When Hf2Mo2SiO12 (space group Pbcn) is calculated with HSE06 hybrid DFT, the theoretical minimum direct band gap is 4.33 eV. When EuZnIn12Se7S7 (space group P3) is calculated with r2SCANh, the Eg (r2SCANh) is 1.25 eV. When CuAu6Al2 (space group P-62m) is calculated with r2SCAN meta-GGA, the density ρ is 14.81 g/cm3, the energy of cohesion is 3.71 eV/atom and the density of states at the Fermi level is 0.193 per eV per atom. We ran r2SCAN meta-GGA on TmV31C31H (space group Cm) and found that its density ρ is 6.08 g/cm3 and its density of states at the Fermi level is 0.51 per eV per atom. When LuSc22MoSe24S24 (space group P1) (temperature: 600, phases: crystal) is calculated with r2SCAN meta-GGA, the mean atomic volume of the crystalline phase from first-principles MD at 600 K is 22.08 Å³ per atom. We ran r2SCAN meta-GGA on Mg2GeSeBrCl3 (space group P3m1) and found that its magnetization M is 0.0 Bohr magnetons per atom. We ran DFT (PBEsol) on Hf4N5H2 (space group P-3m1) and found that its density ρ is 11.30 g/cm3, its decomposition energy (negative if stable) is 57 meV per atom and its density of states at the Fermi level is 0.23 per eV per atom. When a neutral Va_{Ge} center in KAg3Ge4Si3S12 (space group P-43n) is calculated with r2SCAN+rVV10, the change in total cell magnetization due to one vacancy is 2 μ_B. When Zr6Ga2C3Bi2 (space group P-3m1) is calculated with r2SCAN+rVV10, the heat of formation is -0.8 eV/atom. We ran r2SCAN meta-GGA on PrNiSb2 (space group P4/nmm) and found that its bulk modulus K is 76 GPa. We ran r2SCAN meta-GGA on WSi2N4 (space group P-6m2) and found that its bulk modulus K is 105 GPa. We ran r2SCAN meta-GGA on Gd8Si4O19 (space group P1) and found that its density ρ is 6.74 g/cm3, its decomposition energy (negative if stable) is 32 meV per atom and its energy of cohesion is 6.87 eV/atom. When MnZn5In11AlSn6Sb24 (space group P1) is calculated with r2SCAN meta-GGA, the modulus of rigidity is 24 GPa and the Young's modulus E is 61 GPa. When Ni5Ir2Al5GeSi2 (space group R3m) is calculated with r2SCAN meta-GGA, the bulk modulus K is 190 GPa. We ran r2SCAN meta-GGA on MnAl (space group Pnma) and found that its maximum atomic magnetic moment μ_max is 3.24 μ_B, its net magnetization is 1.30 T, its magnitude of the spin polarization at the Fermi level is 28 % and its energy gain of the FM state over the most stable alternative spin configuration is 81 meV per magnetic atom. Experiment gives MnAl (L1_0, P4/mmm) a saturation magnetisation of 0.704 T (298 K). Experiment gives MnAl (τ, P4/mmm) an ordered moment of 1.94 μB (for Mn). When TaWBC (space group Cmcm) is calculated with DFT (PBEsol), the magnetization M is 0.0 Bohr magnetons per atom. When the (001) SnSe2 surface (space group Pnma) is calculated with r2SCAN meta-GGA, the surface energy per unit area is 0.1 J/m2. When Nb2TeSe3I4 (space group P1) is calculated with r2SCAN+D4, the V/N is 32 Å³ per atom. We ran DFT (PBEsol) on the (01-2) surface of Ni(NO3)2 (space group P-1) and found that its E_vac − E_VBM is 6.7 eV. We ran r2SCAN meta-GGA on Ni9Al8Si8 (space group F-43m) and found that its modulus of rigidity is 79 GPa and its Young's modulus E is 205 GPa. We ran r2SCAN meta-GGA on Ca2SnO4 (space group Pbam) and found that its theoretical minimum direct band gap is 3.52 eV. Experiment gives Ca2SnO4 (Pbam) a band gap of 5.05 eV. When MgFe2Ir4Al (space group P4/mmm) is calculated with r2SCAN meta-GGA, the density ρ is 14.08 g/cm3, the decomposition energy (negative if stable) is -2 meV per atom, the energy of cohesion is 5.88 eV/atom and the density of states at the Fermi level is 0.15 per eV per atom. We ran r2SCAN meta-GGA on Ge2SeS2 (space group P2_1/c) and found that its V/N is 27 Å³ per atom. We ran HSE06 hybrid DFT on RbCuSi2 (space group Fd-3m) and found that its theoretical band-gap energy is 0.0 eV.